Computed values

* reaction of PO(OH)$_{2}$-OPO(OH)$_{2}$ (phosphosilicate glass model cluster) with liquid water to break the P–O bond, extra explicit H2O: 3, medium: pure water, mechanism: direct with no adduct: PBE0-D3(BJ)/SMD//B3LYP-D4 (remark: this method missed its lab check; the change with temperature is unreliable) log10 of the Eyring rate constant per bond (s⁻¹) in pure water at 80 °C -3.2, log10 of the Eyring rate constant per bond (s⁻¹) in pure water at 160 °C -0.2
* reaction Ti(CH3)* + H* → Ti* + CH4* on Al-terminated γ-TiAl(110): RPBE//rev-vdW-DF2 (remark: this method puts whole depositions too far uphill; may include the slab's own magnetism) ΔE$_{r}$ (each adsorbed species calculated separately) 0.20 eV
* AlN(0001), with NH2 on three in four of the top Al atoms and NH3 on the rest, MoOF4 adsorbed, 1.00 nm² cell: rev-vdW-DF2//r²SCAN+rVV10 (remark: not checked against measurements; includes a surface proton's move; the polar slab has an unscreened field) molecular E$_{ads}$, negative for exothermic adsorption -0.88 eV
* monoclinic hafnium dioxide, phosphorus substituting for hafnium, μ$_{tot}$(q = +1) = 0 μB, μ$_{tot}$(q = 0) = 1 μB, q = 0 in a metastable atomic configuration: DD-r²SCAN (remark: one charge is never the lowest (negative U); the host also self-traps holes; such values missed their lab check) emission linewidth at 0 K for hole capture by the 0 charge state 0.55 eV
* In-Ga-Zn oxide (amorphous, 2:2:1 metal atomic ratio), Zn atom (bonded to 4 O; to 5 O without the defect; 3.77 Å from the defect) at interstitial H (charge -1; as H on metal; nearest metals Ga at 1.6 Å, Ga at 2.4 Å, Zn at 2.5 Å, Zn at 3.0 Å and In at 3.5 Å): HSE06 on r²SCAN geometries (remark: such values missed their lab check; a learned potential made the glass; usually not the lowest form at this charge; includes a lasting rearrangement of the glass) C_Q(⁶⁷Zn) 9.1 MHz
* the gas-phase reaction Ni(CO)3 → Ni(CO)2 + CO: CCSD(T)//PBE0-D3(BJ) DH_298 (bond dissociation enthalpy) 140.4 kJ/mol
* gaseous CoS2⁺, quintet, rearranged, cation of: cobalt disulfide: r²SCAN-D4//ωB97X-D3(BJ) (remark: the triplet is spin-contaminated, so the true gap may differ much; a ground state's spin is unsure) spin-state splitting E$_{triplet}$ − E$_{quintet}$ (no ZPE) 0.13 eV
* molybdenum (Mo) (#229), vacancy-mediated jump of one Sn solute atom into an adjacent vacant Mo site, jump vector (0.5, 0.5, 0.5) in fractional coordinates, jump length 2.73 Å: PBEsol (remark: not checked against measurements) migration energy E$_{m}$ 0.49 eV
* zinc-blende boron monophosphide (#216), sulfur substituting for phosphorus, 1×10²⁰ cm⁻³ of defects in the +1 charge state, neglecting phonon-carrier scattering: r²SCAN + T-matrix and Boltzmann transport (remark: this method missed its lab check on dopants that give free carriers) mean rate of pure mass-difference scattering of phonons by defects at 1.5 THz 4.2e-05 ns⁻¹, mean rate of pure mass-difference scattering of phonons by defects at 2 THz 0.00014 ns⁻¹, mean rate of pure mass-difference scattering of phonons by defects at 3 THz 0.00075 ns⁻¹, mean rate of pure mass-difference scattering of phonons by defects at 4 THz 0.0027 ns⁻¹, mean rate of pure mass-difference scattering of phonons by defects at 6 THz 0.022 ns⁻¹, mean rate of pure mass-difference scattering of phonons by defects at 8 THz 0.13 ns⁻¹
* amorphous InGaZnO$_{4}$ with 6.9 OH groups per square nanometer, reaction O-H* + O-AlCl2* → (O)2AlCl* + HCl (later ligand exchange; following O-H* + AlCl3 → O-AlCl2* + HCl; the grafted Al is bonded to one O and one OH of the surface), slab model with a 1.16 nm² lateral cell: r²SCAN+rVV10 (remark: not checked against measurements; may be largely strain; one patch of a glass that a learned potential made; other bonds change too) overall reaction energy, products separated 1.85 eV
* In-Ga-Zn oxide (amorphous, 3:1:2 metal atomic ratio), O atom (neighbours Zn at 2.12 Å (which has 5 O), In at 2.14 Å (6 O), In at 2.23 Å (4 O), In at 2.25 Å (6 O); 3.32 Å from the defect) at an O vacancy (charge +1; the missing O was bonded to 2 In, 1 Ga and 1 Zn; nearest metals In at 1.7 Å, In at 1.9 Å, Ga at 2.2 Å, Zn at 3.0 Å and Ga at 3.4 Å): HSE06 on r²SCAN geometries (remark: a learned potential made the glass; it may ionize in a larger cell; this form is never the stable one in HSE06) s-projected atomic spin population (PAW sphere) 0.005 electrons, p spin population ρ$_{p}$ inside the atom's PAW sphere 0.043 electrons
* second intermediate in the aqueous cleavage of the Si-N bond of Si(OSiH3)2(OH)-NHSiH3 (a cluster model of silicon oxynitride) by F⁻, 3 further explicit waters, etchant at 1 mol/L, associative path; at this point: adduct: ωB97M-V/SMD//B3LYP-D4 Si-N Wiberg bond order (bond to the leaving group) 0.41, IAO atomic charge at the Si centre 1.87 e, charge of the departing N atom in the intrinsic atomic orbital basis -0.95 e, Si-F Wiberg bond order (new bond) 0.48
* GaN capped with Si$_{3}$N$_{4}$ on its polar surfaces, N atom (bonded to 4 Si at 1.72 to 1.92 Å; 3.6 Å into the amorphous Si3N4 from the interface at the N face (000-1) of GaN) in a stack: PBEsol ΔSCF on HSE06 geometries (remark: atoms' shifts narrowly missed their lab check; one small model of the interface; includes this model's interface dipole) N 1s chemical shift from the average binding energy in the bulk-like region of the GaN 0.34 eV, nitrogen 1s binding energy shift excluding final-state effects, measured from the average line inside the GaN -0.65 eV, final-state (relaxation) component of the N 1s chemical shift referenced to the mean peak position inside the GaN 0.99 eV
* monoclinic ZrO2 (P21/c), F on O's site next to a vacancy of O, charge 0, spin 1/2, on the O site with 4 Zr at a mean 2.21 Å and the O site with 3 Zr at a mean 2.09 Å, about C1 symmetry, nucleus: Zr with 5 O at 2.11 to 2.23 Å and 1 F at 2.23 Å, with the most spin: HSE06 (remark: hardly checked against measurements for such a metal; the orbital term is left out, and may be large; the isotropic part lacks core polarization) Zr-91 spin-dipolar hyperfine constant A$_{dip}$ (A∥ = A$_{iso}$ + 2A_dip) -11.4 MHz
* one CH4 molecule on free-standing pristine hexagonal bilayer SiO2, in its physisorption well: r²SCAN+rVV10 center-of-mass distance from the midplane of the sheet 4.55 Å, Bader charge of the molecule 0.01 e, shortest contact distance d$_{min}$ from H in the molecule to O in the sheet 2.92 Å, longest C-H bond length in the molecule 1.090 Å, maximal single-atom displacement in the host sheet 0.02 Å, total m$_{spin}$ 0.00 μ_B
* dissociation of adsorbed SiCl$_{2}$F into SiCl$_{2}$* and F* on Si-terminated NiSi$_{2}$(111): harmonic transition-state theory on RPBE//rev-vdW-DF2 log10 of the forward rate coefficient in s⁻¹ at 200 °C -0.2, log10 of the forward rate coefficient in s⁻¹ at 300 °C 2.0, log10 of the forward rate coefficient in s⁻¹ at 400 °C 3.6, base-10 logarithm of the per-site reverse rate constant in s⁻¹ at 300 °C and unit coverages 2.9